Calculated properties

compound; symmetry; case; method; remark; energy relative to the Cm order with 47% unlike pairs [meV/atom]
Mg2Zn2CdSe4Te; Cm; R3m order with 40% unlike pairs; HSE; doubtful: it includes the strain energy of another functional's geometry; 5.034